DFT results

PBE gives Mo3CS3 in P63/m a formation energy from the elements of -0.48 eV/atom.